Computed values

When a (100)-oriented Au3K2 surface (Immm, #71) (7.3 Å thick film) is calculated with DFT-r2SCAN, the density of states within about 0.2 eV of the Fermi energy is 0.318 states/eV per atom.
We ran DFT (LDA) on a (10-10)-oriented w-aluminum nitride surface (5.4 Å thick film) and found that its conduction band minimum below the vacuum level is 3.27 eV. In the lab, AlN (wurtzite, P63mc) shows an electron affinity of 1.9 eV (298 K).